DFT results

## o'-P2O5 in Pnma
r2SCAN results
theoretical density: 2.87 g/cm3
E_compound − E_competing phases: -250 meV/atom
atomization energy per atom: 5.11 eV/atom
lab value: density = 2720 kg/m³ (layer form); P4O10 (amorphous): cohesive energy = 1626.8 kcal/mol (atomization enthalpy at 298 K, thermochemical enthalpies)